## nickel cluster containing 2 atoms, supported on tantalum(110), most stable flat-lying geometry
r2SCAN+rVV10 results
min. d(Ni–Ni), intracluster: 2.59 Å
shortest distance to a surface Ta atom: 2.42 Å
net atomic charge summed over the cluster, Bader method: -1.22 e
net spin magnetisation of the cluster by Hirshfeld partitioning: 0.0 Bohr magnetons
metal–support adhesion energy of the whole cluster, with the free cluster held in its adsorbed shape (positive if bound): 8.38 eV

## a 4-atom Ni cluster on bare β-Si3N4(0001), lowest flat-lying form
r2SCAN+rVV10 results
remark: the surface is metastable, as it has a lower form
min. d(Ni–Ni), intracluster: 2.38 Å
shortest distance to a surface N atom: 1.88 Å
net atomic charge summed over the cluster, Bader method: 1.21 e
net spin magnetisation of the cluster by Hirshfeld partitioning: 3.3 Bohr magnetons
metal–support adhesion energy of the whole cluster, with the free cluster held in its adsorbed shape (positive if bound): 12.30 eV

## cluster of 4 Ni atoms on the clean β-Mo<sub>2</sub>N(001) surface, energetically preferred 3D or upright adsorption geometry
GGA-PBEsol results
min. d(Ni–Ni), intracluster: 2.25 Å
shortest distance to a surface N atom: 1.85 Å
net atomic charge summed over the cluster, Bader method: -0.32 e
net spin magnetisation of the cluster by Hirshfeld partitioning: 0.8 Bohr magnetons
metal–support adhesion energy of the whole cluster, with the free cluster held in its adsorbed shape (positive if bound): 9.09 eV

## a 4-atom Ni cluster on Mo(110), lowest flat-lying form
r2SCAN+rVV10 results
min. d(Ni–Ni), intracluster: 2.53 Å
shortest distance to a surface Mo atom: 2.36 Å
net atomic charge summed over the cluster, Bader method: -1.52 e
net spin magnetisation of the cluster by Hirshfeld partitioning: 0.0 Bohr magnetons
metal–support adhesion energy of the whole cluster, with the free cluster held in its adsorbed shape (positive if bound): 14.06 eV

## adsorbed nickel cluster of 4 atoms on the clean Ti-terminated TiN(111) surface, most stable flat-lying geometry
GGA-PBEsol results
remark: the slab's magnetism may be an artefact
min. d(Ni–Ni), intracluster: 2.47 Å
shortest distance to a surface Ti atom: 2.31 Å
net atomic charge summed over the cluster, Bader method: -2.73 e
net spin magnetisation of the cluster by Hirshfeld partitioning: 0.1 Bohr magnetons
metal–support adhesion energy of the whole cluster, with the free cluster held in its adsorbed shape (positive if bound): 13.76 eV

## Ni cluster with 2 atoms on θ-TaN(0001), the next N sites being fully occupied by NH, most stable flat-lying geometry
GGA-PBEsol results
remark: an idealized termination
min. d(Ni–Ni), intracluster: 2.24 Å
shortest distance to a surface N atom: 1.88 Å
net atomic charge summed over the cluster, Bader method: 0.70 e
net spin magnetisation of the cluster by Hirshfeld partitioning: 1.4 Bohr magnetons
metal–support adhesion energy of the whole cluster, with the free cluster held in its adsorbed shape (positive if bound): 2.57 eV

## Ni_3 on 2D hexagonal BN (monolayer), most stable flat-lying geometry
r2SCAN+rVV10 results
min. d(Ni–Ni), intracluster: 2.21 Å
shortest distance to a surface N atom: 2.02 Å
net atomic charge summed over the cluster, Bader method: 0.27 e
net spin magnetisation of the cluster by Hirshfeld partitioning: 2.2 Bohr magnetons
metal–support adhesion energy of the whole cluster, with the free cluster held in its adsorbed shape (positive if bound): 1.27 eV

## a 5-atom Ni cluster on bare monoclinic HfO2(-111), lowest heaped or upright form
r2SCAN+rVV10 results
remark: the program warned about an electronic state
min. d(Ni–Ni), intracluster: 2.26 Å
shortest distance to a surface O atom: 1.87 Å
net atomic charge summed over the cluster, Bader method: 0.32 e
net spin magnetisation of the cluster by Hirshfeld partitioning: 2.4 Bohr magnetons
metal–support adhesion energy of the whole cluster, with the free cluster held in its adsorbed shape (positive if bound): 5.80 eV

## 2-atom Ni cluster supported on α-cristobalite SiO<sub>2</sub>(101) with a single-silanol density of 4.9 nm⁻², energetically preferred 3D or upright adsorption geometry
r2SCAN+rVV10 results
min. d(Ni–Ni), intracluster: 2.10 Å
shortest distance to a surface O atom: 2.03 Å
net atomic charge summed over the cluster, Bader method: 0.17 e
net spin magnetisation of the cluster by Hirshfeld partitioning: 2.1 Bohr magnetons
metal–support adhesion energy of the whole cluster, with the free cluster held in its adsorbed shape (positive if bound): 1.54 eV

## a 5-atom Ni cluster on Ru(0001), with a quarter layer of O in hcp hollows (2×2), lowest flat-lying form
r2SCAN+rVV10 results
remark: the slab's magnetism may be an artefact
min. d(Ni–Ni), intracluster: 2.37 Å
shortest distance to a surface O atom: 1.96 Å
net atomic charge summed over the cluster, Bader method: 0.88 e
net spin magnetisation of the cluster by Hirshfeld partitioning: 3.7 Bohr magnetons
metal–support adhesion energy of the whole cluster, with the free cluster held in its adsorbed shape (positive if bound): 10.77 eV

## Ni_6 cluster on monolayer MoSe<sub>2</sub>, energetically preferred 3D or upright adsorption geometry
r2SCAN+rVV10 results
min. d(Ni–Ni), intracluster: 2.34 Å
shortest distance to a surface Se atom: 2.25 Å
net atomic charge summed over the cluster, Bader method: 0.57 e
net spin magnetisation of the cluster by Hirshfeld partitioning: 5.7 Bohr magnetons
metal–support adhesion energy of the whole cluster, with the free cluster held in its adsorbed shape (positive if bound): 5.37 eV

## GaN(10-10)-supported Ni_6 cluster (bare support), energetically preferred 3D or upright adsorption geometry
r2SCAN+rVV10 results
min. d(Ni–Ni), intracluster: 2.25 Å
shortest distance to a surface N atom: 1.86 Å
net atomic charge summed over the cluster, Bader method: 0.60 e
net spin magnetisation of the cluster by Hirshfeld partitioning: 0.1 Bohr magnetons
metal–support adhesion energy of the whole cluster, with the free cluster held in its adsorbed shape (positive if bound): 10.03 eV

## adsorbed nickel cluster of 6 atoms on the clean W-terminated WC(0001) surface, most stable flat-lying geometry
r2SCAN+rVV10 results
min. d(Ni–Ni), intracluster: 2.57 Å
shortest distance to a surface W atom: 2.39 Å
net atomic charge summed over the cluster, Bader method: -2.02 e
net spin magnetisation of the cluster by Hirshfeld partitioning: 2.1 Bohr magnetons
metal–support adhesion energy of the whole cluster, with the free cluster held in its adsorbed shape (positive if bound): 17.67 eV

## Ni_6 cluster on monolayer MoS<sub>2</sub>, energetically preferred 3D or upright adsorption geometry
r2SCAN+rVV10 results
min. d(Ni–Ni), intracluster: 2.31 Å
shortest distance to a surface S atom: 2.07 Å
net atomic charge summed over the cluster, Bader method: 1.61 e
net spin magnetisation of the cluster by Hirshfeld partitioning: 0.3 Bohr magnetons
metal–support adhesion energy of the whole cluster, with the free cluster held in its adsorbed shape (positive if bound): 10.74 eV

## nickel cluster containing 3 atoms, supported on titanium(0001), most stable flat-lying geometry
GGA-PBEsol results
remark: the program warned about an electronic state; the slab's magnetism may be an artefact
min. d(Ni–Ni), intracluster: 2.49 Å
shortest distance to a surface Ti atom: 2.29 Å
net spin magnetisation of the cluster by Hirshfeld partitioning: 0.0 Bohr magnetons
metal–support adhesion energy of the whole cluster, with the free cluster held in its adsorbed shape (positive if bound): 12.80 eV

## AlN(10-10)-supported Ni_3 cluster (bare support), most stable flat-lying geometry
r2SCAN+rVV10 results
min. d(Ni–Ni), intracluster: 2.24 Å
shortest distance to a surface N atom: 1.90 Å
net atomic charge summed over the cluster, Bader method: -0.35 e
net spin magnetisation of the cluster by Hirshfeld partitioning: 2.1 Bohr magnetons
metal–support adhesion energy of the whole cluster, with the free cluster held in its adsorbed shape (positive if bound): 6.13 eV